DFT results

According to RPBE//r2SCAN+rVV10, the etch step *Al + *OH + HI(g) → *Al-I + H2O(g) (HI turning OH into H2O) on hydroxylated α-Al2O3(1-102), with 4.1 terminal OH and 4.1 bridging OH per nm² (1.22 nm² cell) (remark: not checked against measurements; a better way to the gas may need less) has a desorption energy E_des of the volatile product of 0.82 eV. According to HSE06-D3(BJ)//r2SCAN+rVV10 with a ωB97M-V cluster correction, the etch step (*O)3SiH + HF(g) + H2O(g) → (*O)2SiHF + *OH + H2O(g) (HF breaking the Si-O back bond, with H2O as the proton's relay) on α-cristobalite SiO2(101) with 4.9 Si-H per nm² (1.63 nm² cell) (remark: not checked against measurements; a better way to the gas may need less) has a desorption energy E_des of the volatile product of 0.48 eV. According to HSE06-D3(BJ)//r2SCAN+rVV10 with a ωB97M-V cluster correction, the etch step (*Si)(*SiH)2SiH + Br(g) → (*Si)(*SiH)2Si• + HBr(g) (Br• taking H) on H-terminated Si(110) (one H per surface Si atom) (computational cell spanning 1.25 nm² in the surface plane) (remark: not checked against measurements) has a desorption energy E_des of the volatile product of 0.16 eV. At the HSE06-D3(BJ)//r2SCAN+rVV10 level, the etch step (*N)SiF3 + Cl(g) → *N• + SiClF3(g) (Cl• breaking the last Si-N back bond, from the Si side; once the site has reacted with 2 HF) on β-Si3N4(0001) (θ_F = 6.0 nm⁻², θ_NH = 6.0 nm⁻²) (simulation cell with a 1.50 nm² cross-section parallel to the surface) (remark: not checked against measurements) shows a desorption energy of the product molecule of 0.39 eV.